formula	space group	system	theory	remark	result	experiment
rhombohedral perovskite lanthanum gallate	-	substitutional gadolinium impurity at the lanthanum site (Gd<sub>La</sub>), 1 out of 8	MGGAC	-	total spin moment per cell 7 μB; largest local magnetic moment (spin contribution) 6.799 μB	-
monoclinic Hf<sub>2</sub>Zr<sub>2</sub>N<sub>3</sub> (hafnium zirconium nitride)	C2/m, no. 12	-	OFR2	-	density of electronic states g(E) within roughly 0.2 eV on either side of the Fermi level 0.371 states/eV per atom	-
tetragonal CaSr<sub>2</sub>BaSb<sub>2</sub>O	I4mm, no. 107	-	HSE06	-	calculated lowest direct bandgap 1.540 eV	-
orthorhombic Sc<sub>3</sub>CAs	Cmcm, no. 63	substitutional lanthanum impurity at the scandium site (La<sub>Sc</sub>) (14-fold site), 16.7% La substitution	r2SCAN	-	unit-cell edge length a 3.563 angstrom; unit-cell edge length b 11.43 angstrom; lattice constant c 9.243 angstrom; average of the 2 shortest interatomic distances from the doping site 2.595 angstrom; relative variation of the volume per atom 8.606 %	-
cubic AgBC<sub>4</sub>N<sub>4</sub> (silver tetracyanoborate)	P-43m, no. 215	substitutional lutetium impurity at the silver site (Lu<sub>Ag</sub>), 1 out of 4	DD-PBE0	doubtful: differences from other cells or methods may come from unequal k-meshes, smearings or other settings	largest local magnetic moment (spin contribution) 0.281 μB	-
tetragonal RuAl<sub>3</sub> intermetallic	P4<sub>2</sub>/mnm, no. 136	substitutional silicon impurity at the aluminum site (Si<sub>Al</sub>) (9-fold site), 1 out of 24	r2SCAN	-	ΔE<sub>sub</sub> 0.55 eV	-
orthorhombic ordered InP<sub>0.8</sub>Sb<sub>0.2</sub>	Imm2, no. 44	(100) surface, d<sub>slab</sub> = 8.5 Å	HSE06	-	average distance from each atom to its closest neighbor 2.556 angstrom; extent of the slab's atomic coordinates along the surface normal 7.607 angstrom; shortest nearest-neighbor distance 2.514 angstrom	-
rhombohedral TaW<sub>6</sub> intermetallic	R-3, no. 148	-	PET-OMat-S (machine-learned potential)	-	elastic stiffness coefficient c<sub>44</sub> 129.1 GPa; Poisson's ratio (Voigt–Reuss–Hill average) 0.310; longitudinal acoustic velocity (polycrystalline average) 4.872 km/s; polycrystalline shear wave velocity 2.554 km/s; Debye temperature derived from elastic moduli 334.7 K	-
kesterite-type CZTS	-	substitutional palladium impurity at the copper site (Pd<sub>Cu</sub>) (site 2 of 2), 1 out of 8	r2SCAN	-	unit-cell edge length a 5.421 angstrom; lattice constant c 10.89 angstrom; average of the 4 shortest interatomic distances from the doping site 2.393 angstrom; relative variation of the volume per atom 0.868 %	-
cubic In (indium)	P4<sub>1</sub>32, no. 213	(001) surface, d<sub>slab</sub> = 4.0 Å	PBEsol	-	workfunction 4.15 eV	In (tetragonal, In type, I4/mmm): work function 4.08 eV
orthorhombic FeOsAl<sub>4</sub> intermetallic	Pmc2<sub>1</sub>, no. 26	-	PBEsol	-	calculated electronic band gap 0.00 eV	-
CoPt2O6	-	(10-10) film, about 13 Å thick (on the ordered crystal's own axes)	PBEsol	-	workfunction 5.94 eV	-
orthorhombic TiMo intermetallic	Pmmn, no. 59	(010) surface, d<sub>slab</sub> = 6.7 Å	r2SCAN	-	calculated electronic band gap 0.00 eV	-
hexagonal CoAl<sub>6</sub>Ge<sub>2</sub> (cobalt aluminum germanide)	P-62m, no. 189	-	PBEsol	-	heat of formation -0.19 eV atom⁻¹	-
monoclinic ordered PdSe<sub>0.5</sub>S<sub>1.5</sub>	Pc, no. 7	2D slab, 1 layer thick	HISS	-	calculated electronic band gap 2.28 eV	-
tetragonal Ru<sub>2</sub>LaGeP	I4mm, no. 107	-	PET-OMat-S (machine-learned potential)	-	elastic stiffness coefficient c<sub>44</sub> 74.06 GPa; Poisson's ratio (Voigt–Reuss–Hill average) 0.242; longitudinal acoustic velocity (polycrystalline average) 5.149 km/s; polycrystalline shear wave velocity 3.003 km/s; Debye temperature derived from elastic moduli 377.9 K	-